Task: estimate the r²SCAN result for Mg6PdAu5 in Immm, No. 71.
Answer: Im ε_inter at ħω = 3 eV 3.6 and Im ε_inter at ħω = 5 eV 2.4

Task: estimate the r2SCAN+U result for Ba5Pu2O12 in P-1, No. 2.
Answer: volume 19.2 Å³ per atom

Task: estimate the r2SCAN+rVV10 result for AgCoTe4 in C2/m, No. 12.
Answer: 5p-projected electron count per Te site in the occupied bands 4.2 and E_F-referenced center of mass of the occupied Te 5p partial DOS -3.46 eV

Q: What does r²SCAN give for RhPtSb in F-43m, No. 216?
A: The Im ε_inter at ħω = 0.5 eV is 30, the Im ε_inter at ħω = 0.75 eV is 32, the Im ε_inter at ħω = 1 eV is 26, the Im ε_inter at ħω = 1.25 eV is 24, the Im ε_inter at ħω = 1.5 eV is 24 and the Im ε_inter at ħω = 2 eV is 11.